DFT results

* gas-phase dissociative electron attachment e⁻ + InMe3(NH3) → InMe3⁻ + NH3: PBE0-D3(BJ)//ωB97X-D3(BJ) (remark: not checked against measurements) reaction threshold energy from thermochemistry at 0 K 0.37 eV
* polar dissociation of an isolated C<sub>2</sub>H<sub>5</sub>I molecule to CH<sub>2</sub>I⁺ and CH<sub>3</sub>⁻ by electron impact, parent molecule: iodoethane: ωB97M-V//ωB97X-D3(BJ) (remark: not checked against measurements) reaction threshold energy from thermochemistry at 0 K 12.13 eV
* gas-phase dissociative electron attachment e⁻ + Zn(CH2SiMe3)Cl → Zn(CH2SiMe3) + Cl⁻: ωB97M-V//ωB97X-D3(BJ) (remark: not checked against measurements) reaction threshold energy from thermochemistry at 0 K 1.10 eV
* gas-phase dissociative electron attachment e⁻ + SbCl2(NHMe) → SbCl(NHMe) + Cl⁻: CCSD(T)//ωB97X-D3(BJ) (remark: not checked against measurements) reaction threshold energy from thermochemistry at 0 K -0.02 eV
* the gas-phase dissociative ionization e⁻ + AlCl2(OMe) → AlCl(OMe)⁺ + Cl + 2 e⁻: r²SCAN-D4//ωB97X-D3(BJ) (remark: not checked against measurements) reaction threshold energy from thermochemistry at 0 K 12.40 eV
* gas-phase DEA channel ZrF(NH<sub>2</sub>) + e⁻ → ZrF⁻ + NH<sub>2</sub>: CCSD(T)//ωB97X-D3(BJ) (remark: not checked against measurements; a ground state's spin is unsure) reaction threshold energy from thermochemistry at 0 K 3.36 eV
* gas-phase reaction e + SiCl<sub>3</sub>(OCH<sub>2</sub>CF<sub>3</sub>) → SiCl<sub>3</sub> + OCH<sub>2</sub>CF<sub>3</sub>⁺ + 2e with rearrangement of the cation: PBE0-D3(BJ)//ωB97X-D3(BJ) (remark: not checked against measurements) reaction threshold energy from thermochemistry at 0 K 12.66 eV
* gas-phase dissociative electron attachment e⁻ + Ti(tBu)Cl3 → Ti(tBu)Cl2⁻ (rearranged) + Cl: r²SCAN-D4//ωB97X-D3(BJ) (remark: not checked against measurements) reaction threshold energy from thermochemistry at 0 K 3.22 eV